Crystal & Space group & Case & Method & Volume [Å³ per atom] \\
\hline
La₈Sb₃As₂S₃ & C2/m & - & hybrid DFT (HSE06) & 30.0 \\
intermetallic Ni₇Sn & Fm3̄m & at 4.5 GPa & DFT-PBEsol & 11.2 \\